{"formula": "Si11Sn", "sg": "P31m, #157", "case": "neutral missing Si atom (site 5 of 5), 36-atom supercell", "xc": "PBE0", "remark": "doubtful", "cell spin magnetic moment [μ_B]": 2}
{"formula": "TaS2", "sg": "R-3m", "case": "Sn substituting for Ta, 1 in 8", "xc": "DFT-HSE06", "near-Fermi-level density of states (DOS, window half-width ≈ 0.4 eV) [states/eV per atom]": 0.389}
{"formula": "PdTl2Br6", "sg": "Fm-3m", "xc": "PET-MAD-S 1.6 (machine-learned potential)", "heat of formation [eV per atom]": -0.80}
{"formula": "Zr3Fe", "sg": "P4/mmm", "xc": "DFT-PBEsol", "heat of formation [eV per atom]": -0.09}
{"formula": "Ba2CuO8P2", "sg": "C2/m, #12", "case": "(001) facet, 6.6 Å thick film", "xc": "DFT-PBEsol", "remark": "not the ground state", "largest local spin magnetic moment μ_spin [μ_B]": 0.612}
{"formula": "BaRh2In", "sg": "R-3m", "case": "(10-10) surface, 4.0 Å film", "xc": "r²SCAN+SOC", "near-Fermi-level density of states (DOS, window half-width ≈ 0.2 eV) [states/eV per atom]": 0.572}
{"formula": "TiCl2", "sg": "Fmm2", "case": "sheet, 2 layers", "xc": "HSE06+D3", "calculated minimum direct energy gap [eV]": 1.630}
{"formula": "BaCaGe", "sg": "Pnma", "case": "(100) surface, 4.2 Å film", "xc": "DFT-r2SCAN", "average nearest-neighbour interatomic distance [Å]": 3.181, "height difference between the highest and lowest nuclei in the film [Å]": 3.074, "shortest interatomic distance d_min [Å]": 3.070}